Calculated properties

Q: What does RPBE ΔSCF on r2SCAN+rVV10 geometries give for a surface W atom (bonded to 10 W, and to O, C and W of the adsorbate; 0.2 Å above the adsorbate-free surface's top heavy atom) beside the adsorbed product of the step W(CO)6 → W(CO)5* + CO* on clean W(110) surface (θ = 0.88 nm⁻²) (remark: its lab check passed, but had no case like this; the product may have lower forms)?
A: The binding energy E_b of the tungsten 4f7/2 level with respect to the Fermi energy after calibration to one experimental line is 31.42 eV and the W 4f7/2 CLS relative to the substrate component is 0.03 eV.